According to PBEsol, Pt2PdSb2 [R-3m, no. 166] (-2% uniaxial strain along [11-20]) has an atomic volume of 19.4 Å3/atom.

At the PBEsol level, InRu2Y3 [P4/mmm, no. 123] (+1% uniaxial strain along [100]) shows an atomic volume of 21.3 Å3/atom.